[one-shot HSE06 on r²SCAN+rVV10 orbitals and geometries] vacuum-separated HfO2 (100) slab containing 7 cation planes and constructed from the tetragonal structure (space group P42/nmc), indexed on a 3.6 × 3.6 × 5.2 Å cell, bare (remark: this method missed its lab check; the k-mesh can miss a band edge): ionisation energy from the bulk band edge (mean of both faces) = 6.89 eV
[one-shot HSE06 on r²SCAN+rVV10 orbitals and geometries] unsupported 8-cation-layer ZrO2 (100) slab cleaved from the centrosymmetric orthorhombic Pbcn phase, indexed on a 5.0 × 5.6 × 5.2 Å cell, bare (remark: not checked against measurements; the Pbcn crystal isn't quite a minimum; it may have no barrier to the lower form; only metastable; the k-mesh can miss a band edge): mean IE of the two faces = 8.01 eV, electron affinity averaged over both surfaces = 2.98 eV, calculated E_gap (counting any surface states) = 5.04 eV
[one-shot HSE06 on r²SCAN+rVV10 orbitals and geometries] vacuum-separated Hf0.5Zr0.5O2 (112) slab containing 8 cation planes and constructed from the tetragonal structure (space group P42/nmc), indexed on a 3.6 × 3.6 × 5.2 Å cell, Hf and Zr in alternate planes, with 5 H2O taken up on each face per 37 Å² cell (remark: not checked against measurements; the film left that phase as it relaxed, and what it became depends on the search; some molecules are loosely bound and turn easily; sensitive to the arrangement of H; the k-mesh can miss a band edge): mean IE of the two faces = 6.56 eV, electron affinity averaged over both surfaces = 0.60 eV, calculated E_gap (counting any surface states) = 5.95 eV